formula  symmetry  case  functional  remark  initial-state part of the Y 3d shift (relative to Y on Sn's site at charge +1) [eV]
α-SnO  P4/nmm, no. 129  Y-Y pair (Y_Sn–Y_Sn), charge +2, atom: Y with 5 O at 2.19 to 2.29 Å, part of the defect  r²SCAN ΔSCF  such values missed their lab check, which had only other elements  -0.24